DFT results

- Mg at the Cu Σ11 (113) symmetric tilt GB with [1-10] tilt axis (fcc), one Cu atom replaced by solute per 0.85 nm² of GB, 2.2 Å from the boundary plane: DFT-r2SCAN (remark: this method missed its lab check) solute segregation energy, referenced to a substitutional site in bulk Cu (negative values favour segregation) -0.04 eV